Simulation summary

[hybrid DFT (HSE06)] monoclinic ZrO2 in P2_1/c, #14, molybdenum at the zirconium position, charge -1, spin 3/2, about C1 symmetry, nucleus: O with 3 Zr at 2.14 to 2.25 Å and 1 Mo at 2.16 Å, 2.16 Å from the atom with the most spin: ¹⁷O A_iso = 1.43 MHz, A_dip(¹⁷O) (A∥ = A_iso + 2A_dip) = 1.08 MHz, ¹⁷O quadrupole coupling constant = -1.56 MHz, asymmetry parameter η = 0.31, net spin within the atom's Voronoi cell = 0.059 electrons, integrated s spin density inside the atomic PAW sphere = -0.001 electrons
[DD-PBE0 on HSE06 geometries] ferroelectric orthorhombic HfO2, titanium at the hafnium position, charge -1, spin 1/2, about C1 symmetry, nucleus: O with 1 Ti at 2.12 Å and 3 Hf at 2.12 to 2.22 Å, 2.12 Å from the atom with the most spin (remark: the electron may be partly the host's own): ¹⁷O A_iso = 2.43 MHz, A_dip(¹⁷O) (A∥ = A_iso + 2A_dip) = -1.45 MHz, ¹⁷O quadrupole coupling constant = -1.24 MHz, net spin within the atom's Voronoi cell = 0.011 electrons
[DD-PBE0 on HSE06 geometries] alpha-Al2O3, hydrogen interstitial defect neighboring hafnium at the aluminum position, charge -1, spin 1/2, about C1 symmetry, nucleus: O with 3 Al at 1.83 to 1.88 Å and 1 Hf at 2.07 Å, 2.07 Å from the atom with the most spin: ¹⁷O A_iso = 0.83 MHz, A_dip(¹⁷O) (A∥ = A_iso + 2A_dip) = -5.88 MHz, ¹⁷O quadrupole coupling constant = 2.46 MHz, net spin within the atom's Voronoi cell = 0.059 electrons
[DD-PBE0 on HSE06 geometries] rock-salt MgO, nitrogen at the oxygen position neighboring lithium at the magnesium position, charge 0, spin 1, about C2v symmetry, nucleus: O with 6 Mg at 2.09 to 2.11 Å, 3.01 Å from the atom with the most spin, mean of 2 alike: ¹⁷O A_iso = 1.34 MHz, A_dip(¹⁷O) (A∥ = A_iso + 2A_dip) = -0.13 MHz, ¹⁷O quadrupole coupling constant = -0.29 MHz, net spin within the atom's Voronoi cell = -0.003 electrons
[PBEsol on HSE06 geometries] HfZrO4 in Pc, #7, hydrogen interstitial defect neighboring aluminum at the hafnium position, polar orthorhombic phase, Hf and Zr in alternate (001) planes, charge -1, spin 1/2, about C1 symmetry, nucleus: O with 2 Hf at 2.13 to 2.26 Å and 2 Zr at 2.15 to 2.21 Å, 2.21 Å from the atom with the most spin (remark: this charge is never the stable one): ¹⁷O A_iso = -3.81 MHz, A_dip(¹⁷O) (A∥ = A_iso + 2A_dip) = -4.19 MHz, net spin within the atom's Voronoi cell = 0.057 electrons
[DD-PBE0 on HSE06 geometries] quartz (SiO2) in P3_221, #154, iridium interstitial defect, charge +2, spin 1/2, about C1 symmetry, nucleus: O with 2 Si at 1.68 Å and 1 Ir at 2.01 Å, 2.01 Å from the atom with the most spin: ¹⁷O A_iso = -1.62 MHz, A_dip(¹⁷O) (A∥ = A_iso + 2A_dip) = -1.95 MHz, ¹⁷O quadrupole coupling constant = 6.65 MHz, net spin within the atom's Voronoi cell = 0.013 electrons